DFT results

compound, space group, system, functional, ionization energy [eV]
(11-20) Cs6O2ICl surface, "P-6m2, hexagonal", thickness t = 16.2 Å, GGA-PBE, 2.38